Simulation summary

Task: estimate the r2SCAN result for an O atom (bonded to 2 Ga and 2 Zn; 2.88 Å from the defect) at interstitial H (charge -1; as H on metal; nearest metals Ga at 1.6 Å, Ga at 2.6 Å, Ga at 2.7 Å, Ga at 2.8 Å and Zn at 2.9 Å) in amorphous GaZnO_x (Ga/Zn = 5/1) (remark: not checked against measurements; a learned potential made the glass; usually not the lowest form at this charge; without the cell's charged background, about 0.2 eV higher per unit of positive charge; with the core hole its sign may differ).
Answer: initial-state O 1s binding energy relative to the average for oxygen in the defect-free film 0.77 eV and initial-state contribution to the O 1s binding energy shift, referenced to the same atom with no defect present 0.64 eV

Task: estimate the r2SCAN result for an O atom (bonded to 2 Ga and 1 Zn; 3.63 Å from the defect) at interstitial H (charge +1; as a hydroxyl; nearest metals Ga at 2.4 Å, Ga at 2.4 Å, Ga at 2.6 Å, Ga at 2.9 Å and Ga at 2.9 Å) in amorphous GaZnO_x (Ga/Zn = 2/1) (remark: not checked against measurements; a learned potential made the glass; includes a lasting rearrangement of the glass; without the cell's charged background, about 0.2 eV higher per unit of positive charge; with the core hole its sign may differ).
Answer: initial-state O 1s binding energy relative to the average for oxygen in the defect-free film 0.17 eV and initial-state contribution to the O 1s binding energy shift, referenced to the same atom with no defect present 0.26 eV

Q: What does r2SCAN give for an O atom (bonded to 3 Ga and 1 Zn; 2.91 Å from the defect) at an O vacancy (charge +2; the missing O was bonded to 2 Ga and 1 Zn; nearest metals Zn at 2.8 Å, Ga at 2.9 Å, Ga at 3.0 Å, Zn at 3.0 Å and Ga at 3.3 Å) in amorphous Ga-Zn oxide (Ga:Zn = 1:2) (remark: not checked against measurements; a learned potential made the glass; includes a lasting rearrangement of the glass; without the cell's charged background, about 0.2 eV higher per unit of positive charge; with the core hole its sign may differ)?
A: The initial-state O 1s binding energy relative to the average for oxygen in the defect-free film is 1.07 eV and the initial-state contribution to the O 1s binding energy shift, referenced to the same atom with no defect present is 0.29 eV.

Task: estimate the r2SCAN result for an O atom (bonded to 2 In and 1 Ga; 2.85 Å from the defect) at interstitial H (charge -1; as H on metal; nearest metals Ga at 1.7 Å, Zn at 1.7 Å, Ga at 2.5 Å, In at 3.5 Å and In at 3.6 Å) in amorphous In-Ga-Zn oxide (In:Ga:Zn = 2:3:1) (remark: not checked against measurements; a learned potential made the glass; usually not the lowest form at this charge; includes a lasting rearrangement of the glass; without the cell's charged background, about 0.2 eV higher per unit of positive charge; with the core hole its sign may differ).
Answer: initial-state O 1s binding energy relative to the average for oxygen in the defect-free film -0.07 eV and initial-state contribution to the O 1s binding energy shift, referenced to the same atom with no defect present -0.04 eV

Task: estimate the r2SCAN result for an O atom (bonded to 3 In and 1 Zn; 3.82 Å from the defect) at an O vacancy holding one H (charge -1; as H on metal; the missing O was bonded to 1 In and 3 Zn; nearest metals Zn at 1.9 Å, Zn at 2.0 Å, Zn at 2.1 Å, In at 2.2 Å and Zn at 3.1 Å) in amorphous InZnO_x (In/Zn = 1/3) (remark: not checked against measurements; a learned potential made the glass; it may ionize in a larger cell; metals trap two of the electrons, and in HSE06 such forms are almost never as stable as charge +1; without the cell's charged background, about 0.2 eV higher per unit of positive charge; with the core hole its sign may differ).
Answer: initial-state O 1s binding energy relative to the average for oxygen in the defect-free film -0.56 eV and initial-state contribution to the O 1s binding energy shift, referenced to the same atom with no defect present -0.19 eV

Q: What does r2SCAN give for an O atom (bonded to 2 In and 2 Zn; 3.64 Å from the defect) at interstitial H (charge -1; as a hydroxyl; nearest metals Zn at 2.3 Å, In at 2.5 Å, Zn at 2.5 Å, Zn at 2.7 Å and In at 3.0 Å) in amorphous InZnO_x (In/Zn = 1/1) (remark: not checked against measurements; a learned potential made the glass; it may ionize in a larger cell; metals trap two of the electrons, and in HSE06 such forms are almost never as stable as charge +1; includes a lasting rearrangement of the glass; without the cell's charged background, about 0.2 eV higher per unit of positive charge; with the core hole its sign may differ)?
A: The initial-state O 1s binding energy relative to the average for oxygen in the defect-free film is -0.11 eV and the initial-state contribution to the O 1s binding energy shift, referenced to the same atom with no defect present is 0.15 eV.

Q: What does r2SCAN give for an O atom (bonded to 2 In and 2 Zn; 3.80 Å from the defect) at interstitial H (charge -1; as a hydroxyl; nearest metals Zn at 2.1 Å, Zn at 2.4 Å, In at 2.7 Å, In at 2.8 Å and In at 2.9 Å) in amorphous InZnO_x (In/Zn = 2/1) (remark: not checked against measurements; a learned potential made the glass; it may ionize in a larger cell; metals trap two of the electrons, and in HSE06 such forms are almost never as stable as charge +1; without the cell's charged background, about 0.2 eV higher per unit of positive charge; with the core hole its sign may differ)?
A: The initial-state O 1s binding energy relative to the average for oxygen in the defect-free film is -0.09 eV and the initial-state contribution to the O 1s binding energy shift, referenced to the same atom with no defect present is 0.07 eV.

Task: estimate the r2SCAN result for an O atom (bonded to 3 Ga; 3.05 Å from the defect) at an O vacancy (charge +2; the missing O was bonded to 3 Ga; nearest metals Ga at 1.6 Å, Ga at 2.3 Å, Ga at 3.0 Å, Ga at 3.2 Å and Ga at 3.3 Å) in amorphous phase of In-Ga-Zn-O with 1:4:1 cation stoichiometry (remark: not checked against measurements; a learned potential made the glass; includes a lasting rearrangement of the glass; without the cell's charged background, about 0.2 eV higher per unit of positive charge; with the core hole its sign may differ).
Answer: initial-state O 1s binding energy relative to the average for oxygen in the defect-free film -0.13 eV and initial-state contribution to the O 1s binding energy shift, referenced to the same atom with no defect present -0.07 eV

Q: What does r2SCAN give for an O atom (bonded to 3 Ga; 2.41 Å from the defect) at interstitial H (charge -1; as H on metal; nearest metals Zn at 1.6 Å, Ga at 1.9 Å, Ga at 3.0 Å, Ga at 3.1 Å and Ga at 3.2 Å) in amorphous phase of In-Ga-Zn-O with 1:2:1 cation stoichiometry (remark: not checked against measurements; a learned potential made the glass; usually not the lowest form at this charge; without the cell's charged background, about 0.2 eV higher per unit of positive charge; with the core hole its sign may differ)?
A: The initial-state O 1s binding energy relative to the average for oxygen in the defect-free film is 0.55 eV and the initial-state contribution to the O 1s binding energy shift, referenced to the same atom with no defect present is -0.11 eV.

Task: estimate the r2SCAN result for an O atom (bonded to 2 In and 1 Ga; 3.29 Å from the defect) at interstitial H (charge -1; as H on metal; nearest metals Zn at 1.6 Å, In at 2.0 Å, In at 2.7 Å, Ga at 3.1 Å and In at 3.4 Å) in amorphous phase of In-Ga-Zn-O with 3:1:1 cation stoichiometry (remark: not checked against measurements; a learned potential made the glass; usually not the lowest form at this charge; without the cell's charged background, about 0.2 eV higher per unit of positive charge; with the core hole its sign may differ).
Answer: initial-state O 1s binding energy relative to the average for oxygen in the defect-free film -0.13 eV and initial-state contribution to the O 1s binding energy shift, referenced to the same atom with no defect present -0.06 eV

Q: What does r2SCAN give for an O atom (bonded to 2 In and 1 Ga; 3.12 Å from the defect) at an O vacancy (charge 0; the missing O was bonded to 1 In and 2 Ga; nearest metals Ga at 1.5 Å, Ga at 1.7 Å, In at 2.3 Å, In at 3.5 Å and In at 3.6 Å) in amorphous InGaO_x (In/Ga = 1/1) (remark: not checked against measurements; a learned potential made the glass; with the core hole its sign may differ)?
A: The initial-state O 1s binding energy relative to the average for oxygen in the defect-free film is 0.36 eV and the initial-state contribution to the O 1s binding energy shift, referenced to the same atom with no defect present is 0.07 eV.

Task: estimate the r2SCAN result for an O atom (bonded to 2 Ga and 1 Zn; 3.74 Å from the defect) at interstitial H (charge +1; as a hydroxyl; nearest metals Zn at 2.2 Å, Zn at 2.4 Å, Ga at 2.4 Å, In at 2.7 Å and Zn at 2.8 Å) in amorphous phase of In-Ga-Zn-O with 1:3:6 cation stoichiometry (remark: not checked against measurements; a learned potential made the glass; without the cell's charged background, about 0.2 eV higher per unit of positive charge; with the core hole its sign may differ).
Answer: initial-state O 1s binding energy relative to the average for oxygen in the defect-free film 0.04 eV and initial-state contribution to the O 1s binding energy shift, referenced to the same atom with no defect present 0.05 eV

Task: estimate the r2SCAN result for an O atom (bonded to 2 In and 1 Ga; 3.29 Å from the defect) at an O vacancy (charge 0; the missing O was bonded to 4 In; nearest metals In at 1.6 Å, In at 2.2 Å, In at 2.2 Å, In at 2.6 Å and In at 3.6 Å) in amorphous InGaO_x (In/Ga = 2/1) (remark: not checked against measurements; a learned potential made the glass; with the core hole its sign may differ).
Answer: initial-state O 1s binding energy relative to the average for oxygen in the defect-free film -0.38 eV and initial-state contribution to the O 1s binding energy shift, referenced to the same atom with no defect present -0.12 eV

Task: estimate the r2SCAN result for an O atom (bonded to 1 In and 2 Ga; 3.13 Å from the defect) at interstitial H (charge -1; as a hydroxyl; nearest metals Ga at 2.4 Å, In at 2.7 Å, Ga at 2.8 Å, Ga at 3.1 Å and Ga at 3.2 Å) in amorphous InGaO_x (In/Ga = 1/2) (remark: not checked against measurements; a learned potential made the glass; metals trap two of the electrons, and in HSE06 such forms are almost never as stable as charge +1; includes a lasting rearrangement of the glass; without the cell's charged background, about 0.2 eV higher per unit of positive charge; with the core hole its sign may differ).
Answer: initial-state O 1s binding energy relative to the average for oxygen in the defect-free film -0.19 eV and initial-state contribution to the O 1s binding energy shift, referenced to the same atom with no defect present 0.23 eV

Q: What does r2SCAN give for an O atom (bonded to 1 In, 1 Ga and 1 Zn; 2.62 Å from the defect) at an O vacancy with one H 4.1 Å away (charge -1; as H on metal; the missing O was bonded to 2 Ga and 1 Zn; the metals nearest to the vacant site are In at 2.0 Å, In at 2.1 Å, In at 2.4 Å, Ga at 2.8 Å and Ga at 3.5 Å) in amorphous InGaZnO4 (remark: not checked against measurements; a learned potential made the glass; it may ionize in a larger cell; metals trap two of the electrons, and in HSE06 such forms are almost never as stable as charge +1; without the cell's charged background, about 0.2 eV higher per unit of positive charge; with the core hole its sign may differ)?
A: The initial-state O 1s binding energy relative to the average for oxygen in the defect-free film is -0.29 eV and the initial-state contribution to the O 1s binding energy shift, referenced to the same atom with no defect present is -0.40 eV.

Q: What does r2SCAN give for an O atom (bonded to 2 In and 2 Zn; 3.91 Å from the defect) at interstitial H (charge -1; as H on metal; nearest metals Zn at 1.6 Å, Zn at 1.7 Å, Zn at 3.2 Å, Zn at 3.2 Å and Zn at 3.2 Å) in amorphous InZnO_x (In/Zn = 1/2) (remark: not checked against measurements; a learned potential made the glass; usually not the lowest form at this charge; without the cell's charged background, about 0.2 eV higher per unit of positive charge; with the core hole its sign may differ)?
A: The initial-state O 1s binding energy relative to the average for oxygen in the defect-free film is -0.25 eV and the initial-state contribution to the O 1s binding energy shift, referenced to the same atom with no defect present is 0.05 eV.

Q: What does r2SCAN give for an O atom (bonded to 1 Ga and 2 Zn; 3.46 Å from the defect) at interstitial H (charge -1; as H on metal; nearest metals Ga at 1.5 Å, Zn at 2.8 Å, Zn at 2.9 Å, Ga at 3.1 Å and Ga at 3.2 Å) in amorphous GaZnO_x (Ga/Zn = 1/1) (remark: not checked against measurements; a learned potential made the glass; usually not the lowest form at this charge; without the cell's charged background, about 0.2 eV higher per unit of positive charge; with the core hole its sign may differ)?
A: The initial-state O 1s binding energy relative to the average for oxygen in the defect-free film is -0.46 eV and the initial-state contribution to the O 1s binding energy shift, referenced to the same atom with no defect present is -0.39 eV.

Q: What does r2SCAN give for an O atom (bonded to 1 Ga and 3 Zn; 2.88 Å from the defect) at an O vacancy holding two H (charge +2; as one H on metal and a hydroxyl; the missing O was bonded to 3 In and 1 Zn; nearest metals In at 2.0 Å, Zn at 2.3 Å, In at 2.4 Å, In at 2.8 Å and Zn at 2.8 Å) in amorphous phase of In-Ga-Zn-O with 2:1:3 cation stoichiometry (remark: not checked against measurements; a learned potential made the glass; without the cell's charged background, about 0.2 eV higher per unit of positive charge; with the core hole its sign may differ)?
A: The initial-state O 1s binding energy relative to the average for oxygen in the defect-free film is 0.32 eV and the initial-state contribution to the O 1s binding energy shift, referenced to the same atom with no defect present is 0.04 eV.

Task: estimate the r2SCAN result for an O atom (bonded to 1 In and 2 Ga; to 1 In and 1 Ga without the defect; 2.79 Å from the defect) at an O vacancy (charge +2; the missing O was bonded to 4 Ga; nearest metals Ga at 2.2 Å, Ga at 2.3 Å, Ga at 3.1 Å, Ga at 3.1 Å and Ga at 3.1 Å) in amorphous InGaO_x (In/Ga = 1/5) (remark: not checked against measurements; a learned potential made the glass; includes a lasting rearrangement of the glass; without the cell's charged background, about 0.2 eV higher per unit of positive charge; with the core hole its sign may differ).
Answer: initial-state O 1s binding energy relative to the average for oxygen in the defect-free film 0.19 eV and initial-state contribution to the O 1s binding energy shift, referenced to the same atom with no defect present 0.63 eV

Q: What does r2SCAN give for an O atom (bonded to 3 In and 1 Zn; to 3 In and 1 Ga without the defect; 2.69 Å from the defect) at an O vacancy holding one H (charge +1; as H on metal; the missing O was bonded to 1 In, 2 Ga and 1 Zn; nearest metals Ga at 1.8 Å, Zn at 1.8 Å, In at 2.2 Å, Ga at 2.9 Å and In at 3.7 Å) in amorphous phase of In-Ga-Zn-O with 2:1:1 cation stoichiometry (remark: not checked against measurements; a learned potential made the glass; without the cell's charged background, about 0.2 eV higher per unit of positive charge; with the core hole its sign may differ)?
A: The initial-state O 1s binding energy relative to the average for oxygen in the defect-free film is -0.47 eV and the initial-state contribution to the O 1s binding energy shift, referenced to the same atom with no defect present is -0.46 eV.

Q: What does r2SCAN give for an O atom (bonded to 4 In; 3.43 Å from the defect) at an O vacancy with one H 3.2 Å away (charge -1; as H on metal; the missing O was bonded to 2 In, 1 Ga and 1 Zn; the metals nearest to the vacant site are Ga at 1.5 Å, In at 1.9 Å, In at 2.1 Å, Ga at 3.7 Å and In at 3.8 Å) in amorphous phase of In-Ga-Zn-O with 4:1:1 cation stoichiometry (remark: not checked against measurements; a learned potential made the glass; it may ionize in a larger cell; metals trap two of the electrons, and in HSE06 such forms are almost never as stable as charge +1; includes a lasting rearrangement of the glass; without the cell's charged background, about 0.2 eV higher per unit of positive charge; with the core hole its sign may differ)?
A: The initial-state O 1s binding energy relative to the average for oxygen in the defect-free film is 0.18 eV and the initial-state contribution to the O 1s binding energy shift, referenced to the same atom with no defect present is -0.15 eV.

Q: What does r2SCAN give for an O atom (bonded to 3 In; 2.85 Å from the defect) at an O vacancy holding one H (charge -1; as H on metal; the missing O was bonded to 3 In and 1 Ga; nearest metals Ga at 1.8 Å, In at 2.2 Å, In at 2.4 Å, In at 2.5 Å and Ga at 3.4 Å) in amorphous In-Ga-Zn oxide (In:Ga:Zn = 2:1:2) (remark: not checked against measurements; a learned potential made the glass; it may ionize in a larger cell; metals trap two of the electrons, and in HSE06 such forms are almost never as stable as charge +1; without the cell's charged background, about 0.2 eV higher per unit of positive charge; with the core hole its sign may differ)?
A: The initial-state O 1s binding energy relative to the average for oxygen in the defect-free film is -0.82 eV and the initial-state contribution to the O 1s binding energy shift, referenced to the same atom with no defect present is -0.07 eV.

Q: What does r2SCAN give for an O atom (neighbours In at 2.14 Å (which has 6 O), In at 2.14 Å (5 O), Zn at 2.15 Å (5 O), In at 2.25 Å (6 O)) in amorphous InZnO_x (In/Zn = 5/1) (undefected host, quenched structure no. 6) (remark: not checked against measurements; a learned potential made the glass)?
A: The initial-state O 1s binding energy relative to the average for oxygen in the defect-free film is 0.06 eV.

Q: What does r2SCAN give for an O atom (bonded to 1 In and 2 Ga; 2.62 Å from the defect) at interstitial H (charge -1; as H on metal; nearest metals In at 1.8 Å, In at 2.3 Å, Ga at 2.4 Å, Ga at 2.7 Å and Ga at 3.1 Å) in amorphous phase of In-Ga-Zn-O with 1:3:2 cation stoichiometry (remark: not checked against measurements; a learned potential made the glass; usually not the lowest form at this charge; includes a lasting rearrangement of the glass; without the cell's charged background, about 0.2 eV higher per unit of positive charge; with the core hole its sign may differ)?
A: The initial-state O 1s binding energy relative to the average for oxygen in the defect-free film is 0.03 eV and the initial-state contribution to the O 1s binding energy shift, referenced to the same atom with no defect present is 0.03 eV.